{"compound": "excess Cd atom in non-crystalline SiO2", "system": "charge state q = +1, electron chemical potential at midgap, average over the cells' most stable sites", "method": "r2SCAN+rVV10 on r2SCAN geometries", "remark": "not checked against measurements; a learned potential made the glass", "solution energy with respect to elemental bulk Cd [eV]": 1.57, "incorporation energy relative to an isolated Cd atom [eV]": 0.24}
{"compound": "MoSi2", "space_group": "I4/mmm", "system": "interstitial Al", "method": "optB86b-vdW on r2SCAN geometries", "remark": "not checked against measurements; may not be converged with the cell's size; it pushes an atom of Si off its site", "Al defect formation energy (reference: elemental bulk Al) [eV]": 4.82}